Simulation summary

| compound | case | method | remark | log10 of the net turnover frequency in s⁻¹ at 150 °C, neglecting competing reactions | log10 of the net turnover frequency in s⁻¹ at 250 °C, neglecting competing reactions | log10 of the net turnover frequency in s⁻¹ at 350 °C, neglecting competing reactions |
|---|---|---|---|---|---|---|
| a-SiO₂ (4.1 OH/nm²) | reaction O-H* + HfCp(NMe2)3 → O-Hf(C5H5)(NMe2)2* + HNMe2 (HfCp(NMe2)3 = (cyclopentadienyl)tris(dimethylamido)hafnium) at a full inhibitor layer of methanesulfonic acid (bound by MeSO3H + OH* → CH3SO3* + H2O; 3.4 per nm²), less one molecule per cell,, 1.45 nm² surface unit cell, gas-phase pressure of 10 Pa | transition-state theory on r²SCAN+rVV10 | not checked against measurements; a spectator ligand has slipped on or left its metal; an unconfirmed saddle; one patch of a glass that a learned potential made; the slab has a lower form; with estimated vibrations | -4.2 | -4.5 | -4.8 |
| clean W(110) surface | reaction [C5H4N]* + HfCp(NMe2)3 → NMe2* + [C5H4N]Hf(C5H5)(NMe2)2* (HfCp(NMe2)3 = (cyclopentadienyl)tris(dimethylamido)hafnium) at a full inhibitor layer of pyridine (bound by pyridine → C5H4N* + ½ H2; 4.7 per nm²), 1.48 nm² surface unit cell, gas-phase pressure of 10 Pa | transition-state theory on optB88-vdW//r²SCAN+rVV10 | not checked against measurements; from a constrained structure, not a true saddle; the final products' energy is unknown; with estimated vibrations | -72.9 | -60.4 | -51.8 |
| clean Ru(0001) surface | reaction HfCpCl3 → C5H4Cl3Hf* + H* (by C-H scission; HfCpCl3 = trichloro(cyclopentadienyl)hafnium) at a full inhibitor layer of acetylacetone (enol) (bound by Hacac → C5H7O2* + ½ H2; 2.5 per nm²), 1.57 nm² surface unit cell, gas-phase pressure of 10 Pa | transition-state theory on optB88-vdW//r²SCAN+rVV10 | not checked against measurements; assumes that the H is carried off; the inhibitors move aside, over an unknown barrier; with estimated vibrations | -1.7 | -1.8 | -1.8 |
| amorphous Si₃N₄ surface with 4.3 NH₂ nm⁻² and 4.3 NH nm⁻² | reaction Mo(CO)6 → MoC6O6(NH2)* (in which the surface's Si-N bond parts, with what it took from the surface in brackets) at a full inhibitor layer of benzenethiol (bound by PhSH + NH2* → C6H5S* + NH3; 3.4 per nm²), 1.16 nm² surface unit cell, gas-phase pressure of 10 Pa | transition-state theory on ωB97M-V//r²SCAN+rVV10 | not checked against measurements; its edge-sharing tetrahedra may be unusually reactive; one patch of a glass that a learned potential made; the slab has a lower form; with estimated vibrations | -32.9 | -26.7 | -22.5 |